DFT results

Within DFT (r2SCAN), K2BaMnV2O8 (P-3m1) (-2% biaxial strain in the (11-20) plane) is found to have a net moment of 0.36 μB per atom.